Within DFT (PBEsol), Sn (tin) (space group I-43d, no. 220) is found to have a DOS within ~0.2 eV of E_F of 0.576 states/eV per atom. In experiments on unstrained MnS (α, Fm-3m), the ordered moment is 5 μB (for Mn, 4.2 K). MnS (manganese sulfide) (space group I-4m2, no. 119) (+2% biaxial strain parallel to (001)) was studied in r2SCAN+rVV10, where its max. atomic spin moment m_s equals 4.264 μB. Within PET-OMat-S (machine-learned potential), Ag3Cu3Sn2 (space group Pm, no. 6) (ε_biax = +2% in the (001) plane, all other strains zero) is found to have an E(ε) − E(0) of 7.706 meV per atom and a mean in-plane stress σ_∥ (positive = tensile) of 3.418 GPa. ZrTiV2Co4Si4 (space group Pm, no. 6) (+2% biaxial strain parallel to (001)) was studied in DFT (PBE), where its first-shell Si bond distance (max.) equals 2.743 Å and its ε_⊥ (normal to the (001) plane) equals -1.523 %.